Computed values

When Sn_In (next to 1 As and 5 Sb) in In7As3Sb4 (C2/m, No. 12) (substituted fraction x = 1/21) is calculated with HISS (remark: doubtful: the cells may differ in a second way, such as a distortion that only some of them made, so their differences needn't come from the stated change), the density of states within about 0.4 eV of the Fermi level is 0.338 states/eV per atom.